Computed values

Compound; Case; Theory; Largest Cl-Ge-N angle [degrees]
gaseous GeCl4(NHMe2)⁻; doublet, anion of: tetrachloro(dimethylamine)germanium; ωB97X-D3(BJ); 175
gaseous GeCl3(NHtBu)⁻; doublet, anion of: (tert-butylamino)trichlorogermane; ωB97X-D3(BJ); 105